Computed values

Task: estimate the r2SCAN+D4 result for In₂SeS (space group P-6m2, no. 187).
Answer: harmonic mean of the directional hole effective masses 0.259 m_0

Q: What does RPBE give for SnSi2O6 (space group C2) (remark: doubtful)?
A: The harmonic mean of the directional hole effective masses is 3.148 m_0.

Q: What does optB88-vdW give for KF (space group Fm-3m) (at 8 GPa) (remark: doubtful)?
A: The harmonic mean of the directional hole effective masses is 2.286 m_0.

Task: estimate the DFT-LDA result for 2H-lead iodide.
Answer: harmonic mean of the directional hole effective masses 0.669 m_0

Q: What does GGA-PBE give for c-boron phosphide?
A: The harmonic mean of the directional hole effective masses is 0.280 m_0.

Q: What does GGA-PBE give for NbVO₅ (space group Cm, no. 8) (under +6.75% shear between [010] and [100]) (remark: doubtful)?
A: The harmonic mean of the directional hole effective masses is 2.160 m_0.

Task: estimate the PBEsol+U result for Ge₂HfTiO₆ (space group P4/mmm, no. 123) (lattice fixed to that of Sn₂HfTiO₆) (remark: doubtful).
Answer: harmonic mean of the directional hole effective masses 1.606 m_0

Q: What does GGA-PBEsol give for BaPbTi₂O₆ (space group Amm2, no. 38) (lattice fixed to that of BaPbZr₂O₆)?
A: The harmonic mean of the directional hole effective masses is 1.604 m_0.

Task: estimate the GGA-PBEsol result for hexagonal lanthanum oxide (biaxially strained by -1.6% in the (0001) plane) (remark: doubtful).
Answer: harmonic mean of the directional hole effective masses 1.311 m_0

Q: What does vdW-DF-C09 give for Ba2AlTaO6 (space group P4/mmm) (+2% biaxial strain in the (100) plane)?
A: The harmonic mean of the directional hole effective masses is 1.371 m_0.

Q: What does DFT-LDA give for SnGeO₂ (space group Cm, no. 8)?
A: The harmonic mean of the directional hole effective masses is 1.020 m_0.

Q: What does GGA-PBEsol give for hafnium silicate (space group P2₁/c, no. 14)?
A: The harmonic mean of the directional hole effective masses is 2.033 m_0.

Q: What does GGA-PBE give for lead metaniobate (space group R3, no. 146) ((0001) biaxial strain, ε_∥ = +1.5%, ε_⊥ = 0)?
A: The harmonic mean of the directional hole effective masses is 2.191 m_0.

Task: estimate the mBJ result for CaSrPt₂O₆ (space group P-6m2, no. 187).
Answer: harmonic mean of the directional hole effective masses 2.106 m_0

Task: estimate the GGA-PBEsol result for a sheet of GeBi2Te4.
Answer: harmonic mean of the directional hole effective masses 0.601 m_0

Q: What does GGA-PBEsol give for Ge₃Si₃N₈ (space group Pm, no. 6) (under +1.5% shear between [100] and [010])?
A: The harmonic mean of the directional hole effective masses is 1.214 m_0, the strain energy is 0.596 meV atom⁻¹ and the τ_shear is 1.117 GPa.

Q: What does GGA-PBEsol give for HfTi₃O₈ (space group C2/m, no. 12) (biaxially strained by -1% in the (100) plane)?
A: The harmonic mean of the directional hole effective masses is 3.256 m_0, the strain energy is 2.292 meV atom⁻¹ and the direction-averaged in-plane stress σ_ip (positive for tension) is -3.192 GPa.

Q: What does rVV10 give for GaB₃N₂P₂ (space group Pmm2, no. 25)?
A: The harmonic mean of the directional hole effective masses is 0.417 m_0.

Task: estimate the PW91 result for a free-standing 2D crystal of GaSBr.
Answer: harmonic mean of the directional hole effective masses 0.448 m_0

Q: What does GGA-PBE give for Ga₆AsN₅ (space group P31m, no. 157) (biaxially strained by +0.8% in the (0001) plane)?
A: The harmonic mean of the directional hole effective masses is 0.293 m_0, the strain energy is 1.612 meV atom⁻¹ and the direction-averaged in-plane stress σ_ip (positive for tension) is 2.430 GPa.

Task: estimate the mBJ result for SnZnO₂ (space group P4mm, no. 99) (P = 1 GPa) (remark: doubtful).
Answer: harmonic mean of the directional hole effective masses 0.903 m_0

Q: What does GGA-PBE give for GaAl₂Sb₃ (space group I-4m2, no. 119)?
A: The harmonic mean of the directional hole effective masses is 0.109 m_0, the G_VRH is 29.44 GPa, the Young's modulus (Voigt–Reuss–Hill average) is 73.17 GPa, the stiffness matrix element C11 is 91.68 GPa and the stiffness matrix element C12 is 17.26 GPa.

Q: What does vdW-DF-C09 give for Ge₅HfN₈ (space group Pm, no. 6) (remark: doubtful)?
A: The harmonic mean of the directional hole effective masses is 1.414 m_0.

Task: estimate the r²SCAN result for GeSi₃O₈ (space group Fmm2, no. 42) (P = 3 GPa) (remark: doubtful).
Answer: harmonic mean of the directional hole effective masses 1.629 m_0

Q: What does PBEsol+D3(BJ) give for InAlPAs (space group Pmm2, no. 25)?
A: The harmonic mean of the directional hole effective masses is 0.193 m_0.

Q: What does GGA-PBEsol give for GaAlPSb (space group Pmm2) (remark: doubtful: the gap is so narrow that the bands may be inverted)?
A: The harmonic mean of the directional hole effective masses is 0.149 m_0.

Task: estimate the LDA+U result for Li₆ZnO₄ (space group P4₂/nmc, no. 137).
Answer: harmonic mean of the directional hole effective masses 1.718 m_0

Q: What does DFT-LDA give for KTlBr₂ (space group P-3m1, no. 164)?
A: The harmonic mean of the directional hole effective masses is 0.834 m_0, the G_VRH is 7.78 GPa, the Young's modulus (Voigt–Reuss–Hill average) is 20.96 GPa, the stiffness matrix element C11 is 26.73 GPa and the stiffness matrix element C12 is 19.16 GPa.

Task: estimate the GLLB-SC result for a free-standing 2D crystal of molybdenum trioxide.
Answer: harmonic mean of the directional hole effective masses 1.349 m_0

Task: estimate the GFN1-xTB (tight binding) result for AlB₃N₄ (space group Pm, no. 6) (+2% axial strain along [100] at fixed cross-section) (remark: doubtful).
Answer: harmonic mean of the directional hole effective masses 1.287 m_0

Q: What does GGA-PBE give for KLaPdO3 (space group C2/m) (-0.8% biaxial strain in the (010) plane) (remark: doubtful)?
A: The harmonic mean of the directional hole effective masses is 3.191 m_0.

Task: estimate the GGA-PBE result for Cs₄ZnCl₆ (space group Im-3m, no. 229).
Answer: harmonic mean of the directional hole effective masses 3.110 m_0, G_VRH 6.28 GPa, Young's modulus (Voigt–Reuss–Hill average) 15.63 GPa, stiffness matrix element C11 16.51 GPa and stiffness matrix element C12 7.10 GPa